Computed values

Crystal  Method  Remark  Bond dissociation energy (BDE) at 0 K [eV]
the gas-phase dissociation SiH(NMe2)3 → SiH(NMe2)2 + NMe2  PBE0-D3(BJ)//ωB97X-D3(BJ)  not checked against measurements  3.90
gas-phase dissociation HfMe2 → HfMe + CH3  r2SCAN-D4//ωB97X-D3(BJ)  not checked against measurements; the spin-orbit correction may lower a closed shell slightly too much  3.01